{"formula": "single oxygen vacancy flanked by 2 N that substitute for 2 O, near the interface of amorphous Al2O3 on amorphous InGaZn4O7", "case": "0.1 Å into the amorphous Al2O3 from interface 1", "xc": "r²SCAN", "remark": "one site in one model; a lower electronic state wasn't relaxed; the defect moves or rebonds away from this site; includes a wider rearrangement of the stack; the same calculation in HSE06 missed its lab check", "transition level above valence band of amorphous InGaZn4O7 (+4/+3) [eV]": 0.49}
{"formula": "interstitial O near the a-HfO2/a-InGaZn4O7 interface", "case": "1.9 Å into the amorphous HfO2 from interface 1, bonded to 2 Hf + 1 O at charge +2, bonded to 4 Hf at charge -2", "xc": "HSE06", "remark": "one site in one model; the glass itself may hold the carrier; this method missed its lab check", "transition level above valence band of amorphous InGaZn4O7 (0/-2) [eV]": 1.76, "transition level below conduction band of amorphous InGaZn4O7 (0/-2) [eV]": 0.71, "transition level above valence band of amorphous HfO2 (0/-2) [eV]": 1.52, "transition level below conduction band of amorphous HfO2 (0/-2) [eV]": 4.03}